Computed values

unsupported 2-cation-layer HfO2 (110) slab cleaved from the tetragonal P42/nmc phase, 2 oxygen per 26 Å² of each face exchanged for 2 fluorine apiece, indices for lattice parameters 3.6, 3.6 and 5.2 Å by LDA on r2SCAN+rVV10 geometries (remark: not checked against measurements) -> energy of the crystal that it was cut from relative to the bulk monoclinic (P21/c) phase 114.6 meV per cation
gadolinium-doped wurtzite GaN (8.33% of cation sites), (0001) film, +2% epitaxial strain, one Ga44Gd4N48 SQS supercell by PBEsol (remark: not checked against measurements) -> static permittivity perpendicular to c (at fixed strain) 11.48, static permittivity along c (at fixed strain) 12.86
the aqueous cleavage of the Si-N bond of Si(NH2)3-NH2 (a cluster model of silicon nitride) by OH⁻, 3 further explicit waters, etchant at 1 mol/L, associative path by PBE0-D3(BJ)/SMD//B3LYP-D4 (remark: this method missed its lab check; the change with temperature is unreliable; ωB97M-V's Si-N barriers are far below those from measured etch rates) -> log10 of the Eyring rate per bond in s⁻¹ (80 °C, 1 mol/L of etchant) 0.3
NH2- and NH-covered beta-phase Si3N4(0001) (6.0 and 6.0 per nm², respectively), N atom (bonded to H, and to N of the surface; accepting 2 H bonds from N) of intact adsorbed NH, areal coverage of 0.67 per square nanometer by PBEsol ΔSCF on r2SCAN+rVV10 geometries (remark: not checked against measurements; at best metastable, as a reacted form is lower) -> core-level N 1s binding-energy shift (relative to N bonded to 3 H in gaseous NH3) -3.85 eV
silicon (space group Fd-3m) with a substitutional bismuth concentration of 1.5×10²¹ atoms/cm³ (3.12 at.%), regularly spaced neutral dopants, constrained to the pristine r2SCAN cell, no SO coupling by r2SCAN (remark: not checked against measurements) -> Fermi level above the conduction band edge (undoped host with as many electrons in jellium) 0.350 eV
O-site N dopant in a-InGaZnO4 (270 K/ps quench), averaged across sites, EF at the CBM, relative to half the N2 and half the O2 energies by HSE06 (remark: a learned potential made the glass; not checked against measurements, and a related check on crystals missed; a single hole may be bound too weakly) -> formation energy (charge 0) 4.77 eV
hydroxylated ZrO2(-111) in the monoclinic phase, with 4.5 bridging OH/nm², reaction Ru(PhEt)(Et-chd) → Ru(PhEt)* + Et-chd (Ru(PhEt)(Et-chd) = (1-ethyl-1,4-cyclohexadiene)(ethylbenzene)ruthenium), cell footprint 1.33 nm² by optB88-vdW//r2SCAN+rVV10 (remark: not checked against measurements; a structure isn't fully relaxed) -> reaction energy (from the separated reactants to the adsorbed products) -0.47 eV, reaction energy (from the separated reactants to the separated products) 0.25 eV, reaction energy (from the separated reactants to the separated products, with the surface annealed) 0.08 eV, desorption energy of the gaseous product 0.72 eV
2,2,6,6-tetramethyl-3,5-heptanedione (enol) adsorbed on bare Ru(0001), coverage 0.63 per nm², intact by r2SCAN+rVV10 (remark: this method missed its lab check) -> adsorption energy (negative if bound) -2.46 eV
(101)-oriented alpha-cristobalite SiO2 with 4.9 Q3 Si-OH surface sites per nm², band of the torsion of OH bonded to Si (mixed with the bend of OH bonded to Hf; 2 modes per cell) at the reacting site after the step Hf-O-H* + SiCl4 → Hf-O-SiCl3* + HCl (earlier: HfCl4 binds at O-H and loses Cl as HCl, then H2O replaces the grafted group's Cl with OH, releasing HCl (three times)), cell covering 1.6 square nanometres by PBEsol (remark: not checked against measurements; a dipole slope is far from the other methods'; the product may have lower forms) -> infrared intensity (per cell, field normal to the surface) 34 km/mol
a free-standing (011) film of 8 cation layers cut from polar orthorhombic (Pca21) Hf0.5Zr0.5O2, polar axis c, Hf and Zr in alternate planes, at +1.5% biaxial strain, with 1 × (OH⁻ added on the positive face and H⁺ added on the negative face) per 39 Å² cell by r2SCAN+rVV10 (remark: not checked against measurements) -> mean bond length in cation layer 7 (counted from the polarization's positive face) 2.154 Å, mean bond length in cation layer 8 (counted from the polarization's positive face) 2.093 Å
3.12 cat.% Ca-doped tetragonal Hf0.5Zr0.5O2 (P42/nmc) with 1.56% compensating plus 1.56% uncompensated vacancies on the O sites, fully relaxed Zr16Hf15CaO62 supercell, one special quasi-random structure by r2SCAN+rVV10 -> effective coordination number of Ca 6.7, mean bond length of Ca 2.324 Å, effective coordination number of Hf 6.5, mean bond length of Hf 2.130 Å, effective coordination number of Zr 6.6, mean bond length of Zr 2.157 Å
bare Cu(111) surface, reaction [C2H2O2]H* + RuO4 → [C2H2O2]ORuO2(OH)* at a full inhibitor layer of acetic acid (bound by AcOH → C2H3O2* + ½ H2; 6.7 per nm²), cell footprint 1.48 nm² by rev-vdW-DF2//r2SCAN+rVV10 (remark: not checked against measurements) -> reaction energy (from the separated reactants to the adsorbed products) -0.71 eV
aqueous species Hg(OH)3⁻, T-shaped, singlet by ωB97M-V/SMD//B3LYP-D4 with no outer waters -> intrinsic atomic orbital charge on Hg 1.33 e, mean intrinsic atomic orbital charge per hydroxide ligand -0.78 e, intrinsic atomic orbital charge on the most positive H 0.388 e
gaseous MoI, name: molybdenum monoiodide by binary-encounter-Bethe (BEB) theory on Hartree-Fock orbitals with an ωB97M-V threshold (remark: not checked against measurements; its ionization threshold is unsure; Hartree-Fock's electronic state may differ from DFT's) -> electron-impact ionization rate coefficient (Maxwellian electrons, kT = 2 eV) 1.2e-15 m³/s, electron-impact ionization rate coefficient (Maxwellian electrons, kT = 3 eV) 7.1e-15 m³/s, electron-impact ionization rate coefficient (Maxwellian electrons, kT = 5 eV) 3.3e-14 m³/s, electron-impact ionization rate coefficient (Maxwellian electrons, kT = 10 eV) 1.2e-13 m³/s
Si–O bond cleavage in SiH3–OSiH3 (hydrogen silsesquioxane cluster model) by HF with H3O⁺ in aqueous solution, 1 M pre-complexed etchant, +3 explicit H2O, associative route by PBE0-D3(BJ)/SMD//B3LYP-D4 (remark: this method missed its lab check; in ωB97M-V/SMD it lies below a neighboring minimum, so is no barrier from that side) -> Gibbs energy of the first transition state relative to the separated reactants (Si-F forms and 2 H transfers, 25 °C) 54.4 kJ/mol, Gibbs energy of the second transition state relative to the separated reactants (H transfer, 25 °C) 49.6 kJ/mol
short-circuited W(110)/Pca2_1-Hf0.5Zr0.5O2(001)/W(110) heterostructure, 8 cation layers thick, ordered alloy, bcc W strained to match the film, abrupt single-domain model, polarization referenced to cubic fluorite, top interface with all outermost cations replaced by Y and 1/2 O removed per outermost cation, polarization pointing away from that interface by HSE06 band edges on the r2SCAN+rVV10 line-up (remark: this method missed its lab check) -> electron barrier (interface that the polarization points away from) 3.04 eV, electron barrier (interface that the polarization points toward) 2.38 eV, hole barrier (interface that the polarization points away from) 2.73 eV, hole barrier (interface that the polarization points toward) 3.40 eV
In3Te4 [R-3m], r2SCAN-relaxed structure by PBEsol (remark: without dispersion, so weakly bound layers or chains may lie too far apart) -> mean Fermi velocity 7.96 ×10⁵ m/s
reaction Si2H4(g) + e⁻ → SiH2⁺(g) + SiH2(g) + 2e⁻, parent molecule: disilene by ωB97M-V//ωB97X-D3(BJ) (remark: not checked against measurements) -> thermochemical threshold energy at 0 K 11.38 eV
surface reaction C6H6(ads) + O(ads) → cyclo[CCHCHCHCHCH](ads) + OH(ads) on Ir(211) by rev-vdW-DF2 (remark: not checked against measurements) -> reaction energy (each species adsorbed separately) 0.40 eV
the reaction Mo((CH3)3CN)2(N(CH3)2)2(g) + 16/3 O3(g) → Mo(s) + 12 CO(g) + 15 H2(g) + 4 NO(g) by rev-vdW-DF2 (remark: this method missed its lab check, putting depositions too far uphill) -> electronic reaction energy -6.45 eV, reaction free energy with each gas at 1 bar (200 °C) -26.46 eV, reaction free energy with each gas at 1 bar (300 °C) -29.88 eV, reaction free energy with each gas at 1 bar (400 °C) -33.31 eV
gas-phase reaction PH2(vinyl) → PH + C2H4 by transition-state theory on r2SCAN-D4//PBE0-D3(BJ) (remark: not checked against measurements; the saddle lies below the separated products; the products need a change of spin) -> log10 of the high-pressure rate constant in s⁻¹ (200 °C) -7.2, log10 of the high-pressure rate constant in s⁻¹ (300 °C) -3.6, log10 of the high-pressure rate constant in s⁻¹ (400 °C) -1.0
Ca-doped tetragonal (P42/nmc) HfO2 with Ca on 6.25% of cation sites and compensating vacancies on 3.12% of O sites, coherent with the (111) plane of the polar phase at -2% biaxial strain, in its own most stable orientation, one SQS supercell (Hf30Ca2O62) by LDA (remark: not checked against measurements; the tetragonal cell is distorted, and is tetragonal only on average) -> shortest edge of the pseudocubic cell 5.021 Å, middle edge of the pseudocubic cell 5.047 Å, longest edge of the pseudocubic cell 5.070 Å
gaseous Zr(MeCp)Et3 by PBE0-D3(BJ) -> dipole moment 0.24 D, HOMO energy -6.37 eV, computed HOMO-LUMO gap 5.73 eV, zero-point energy 792.8 kJ/mol, standard entropy at 298 K 573 J/(mol K), harmonic wavenumber of the strongest infrared band 3013 cm-1
amorphous 4:2:3 indium-gallium-zinc oxide, O atom (bonded to 2 Ga and 2 Zn at 1.83 to 2.42 Å), undefected host, quenched structure no. 2 by r2SCAN with semicore states (remark: such values missed their lab check; a learned potential made the glass) -> quadrupole coupling C_Q of ¹⁷O 2.22 MHz
zinc-blende InP [F-43m], Ir on In's site, net spin 0 μB at charge +2 and 1 μB at charge +1 by DD-r2SCAN (remark: such barriers missed their lab check, and real ones can be far lower) -> Marcus capture barrier (electron capture at charge +2) 1.32 eV, classical capture barrier from the configuration-coordinate curves (hole capture at charge +1) 0.06 eV, Marcus capture barrier (hole capture at charge +1) 0.05 eV
perovskite KTaO3, (001) film at -2% biaxial strain, space group P4mm by r2SCAN+rVV10 (remark: not checked against measurements) -> effective coordination number of Ta 5.7, largest displacement of Ta from its ideal site 0.12 Å, largest displacement of O from its ideal site 0.01 Å
gas-phase reaction BiH2Cl → BiH2 + Cl by PBE0-D3(BJ) (remark: not checked against measurements) -> bond dissociation enthalpy at 298 K 299.4 kJ/mol, reaction entropy at 298 K and 1 bar 120 J/(mol K)
the aqueous equilibrium [MoO2(OH)(H2O)3]⁺ ⇌ [MoO2(OH)2(H2O)] + H2O + H⁺ by LC-ωPBE-D3(BJ)/SMD//B3LYP-D4 with no outer waters and a literature proton hydration energy (remark: the same calculation in ωB97M-V/SMD missed its lab check; the method's mean absolute error on like measurements is 4.1 log units) -> pKa at 25 °C -4.6
gas-phase dissociative electron attachment e⁻ + Ru(allyl)(cod) → Ru(cod)⁻ + allyl, cod: 1,5-cyclooctadiene by r2SCAN-D4//ωB97X-D3(BJ) (remark: not checked against measurements) -> thermochemical threshold energy at 0 K 2.56 eV
CaGaSn [P6_3/mmc], r2SCAN-relaxed structure by PBEsol -> ballistic conductance per area (across the (0001) plane) 0.104 ×10¹⁵ S/m², ballistic conductance per area (across the (10-10) plane) 0.102 ×10¹⁵ S/m², ballistic conductance per area (across the (11-20) plane) 0.0995 ×10¹⁵ S/m², ballistic conductance per area (across the (10-11) plane) 0.103 ×10¹⁵ S/m²
wurtzite GaN with Gd on 16.7% of the cation sites, stress-free, one quasi-random Ga40Gd8N48 cell, uniform polarization reversal through the layered hexagonal structure by LDA -> spontaneous polarization (half the charge switched along c) 122.9 μC/cm²
gaseous BH2(PH3)⁻, singlet, rearranged, anion of: dihydrido(phosphine)boron by ωB97X-D3(BJ) -> zero-point energy 1.235 eV, lowest harmonic wavenumber 224 cm-1, highest harmonic wavenumber 2369 cm-1